optB88-vdW//rev-vdW-DF2 gives the surface reaction CCCCC_ads → CCC_ads + C2_ads at the Co/Si-terminated (100) surface of CoSi (remark: the same calculation in rev-vdW-DF2 missed its lab check) a barrier height from the adsorbed reactant to the transition state of 1.09 eV.

RPBE//rev-vdW-DF2 predicts that BHOC(CH3)(CHC(CH3)(O))* → acac* + BH* on Mo(110) (acac: acetylacetonate) has a barrier height from the adsorbed reactant to the transition state of 1.07 eV.